compound	space group	system	theory	result
CaNH	R3m	gap: HSE06, wavelength: 589, thickness: 500	DFT-r2SCAN	calculated EP at the smallest direct gap 1.45 eV
VK2OF5	I4mm, #107	-	DFT-r2SCAN	calculated EP at the smallest direct gap 0.00 eV
Ra3Ga2Se6	C2/c	-	r2SCAN+rVV10	calculated EP at the smallest direct gap 1.94 eV
RbGeBr3 (rubidium germanium bromide)	R3m, #160	-	r2SCAN+rVV10	calculated EP at the smallest direct gap 3.52 eV; calculated optical absorption edge minus bandgap 0.13 eV
Cu2ZnSiS4 (copper zinc silicon sulfide)	Pmn21, #31	-	DFT-r2SCAN	calculated EP at the smallest direct gap 0.71 eV
LuSBr	Pmmn	-	r2SCAN+rVV10	calculated EP at the smallest direct gap 0.00 eV
ZnRbAs	P63/mmc, #194	-	r2SCAN+rVV10	calculated EP at the smallest direct gap 7.40 eV; calculated optical absorption edge minus bandgap 0.05 eV
Mg2P2Se6	R-3, #148	-	r2SCAN+rVV10	calculated EP at the smallest direct gap 0.00 eV